Computed values

Ba3O2(SO4) (Cmc21) / r²SCAN / mean atomic volume 19.8 Å³/atom
rhombohedral Tl$_{2}$NbSe$_{2}$ (#160) / r²SCAN+rVV10 / mean atomic volume 24.3 Å³/atom
orthorhombic Ti$_{7}$In$_{2}$B$_{12}$ (#42) / PBEsol / mean atomic volume 10.0 Å³/atom
ZnAlPS (Pca21) / r²SCAN / mean atomic volume 20.0 Å³/atom
Ba3Nb8O11F2 (I4/mmm) / r²SCAN / mean atomic volume 14.1 Å³/atom
trigonal Rb$_{2}$Mg$_{3}$Mo$_{6}$O$_{16}$ (#164) / r²SCAN / mean atomic volume 13.0 Å³/atom
CsBe2Al2SbTe4 (C222) / HSE06+D3 / mean atomic volume 31.6 Å³/atom
monoclinic LiGe$_{6}$(BF$_{4}$)N$_{6}$F$_{6}$ (#4) / vdW-DF-cx / mean atomic volume 13.9 Å³/atom